Simulation summary

| compound | symmetry | method | calculated band-gap energy [eV] |
|---|---|---|---|
| tetragonal HfMn<sub>2</sub>Hg<sub>3</sub> | P4/mmm | PBEsol+DMFT | 0.00 |
| monoclinic In<sub>5</sub>Ga<sub>3</sub>S<sub>8</sub> | Pm | r²SCANh | 1.93 |